YCuTe2 in P2/m, arsenic-for-tellurium substitution (As_Te) (next to 2 Cu), site fraction 1/16
functional: PET-MAD-S 1.6+D3(BJ) (machine-learned potential)
substitution energy: 0.62 eV

Mg4La2AuAg in Amm2, tin-for-magnesium substitution (Sn_Mg) (next to 2 Ag, 1 Au, 5 La and 4 Mg), site fraction 1/16
functional: PBEsol
substitution energy: -0.73 eV

Cr3Ge in Pm-3n, Cd substituting for Ge, 1 in 8
functional: optB88-vdW
remark: doubtful: it includes the strain energy of another functional's geometry
substitution energy: 2.77 eV

ordered ZnS0.5Se0.5 in Pmm2, phosphorus-for-sulfur substitution (P_S) (site 1 of 3), site fraction 1/6
functional: r2SCAN
substitution energy: 2.51 eV

CaScAsO in Pmma, P substituting for O, 1 in 8
functional: r2SCAN
substitution energy: 6.90 eV

SrCa2YPt in P2/m, tungsten-for-strontium substitution (W_Sr), site fraction 1/6
functional: PBEsol
substitution energy: 4.27 eV

Ti4VC2N3 in R3m, O substituting for N (site 3 of 3), 1 in 12
functional: PBEsol
substitution energy: -1.88 eV

Mg3Y3AgCuZn in P3, tin-for-zinc substitution (Sn_Zn), site fraction 1/6
functional: BEEF-vdW
remark: doubtful: it includes the strain energy of another functional's geometry
substitution energy: -0.89 eV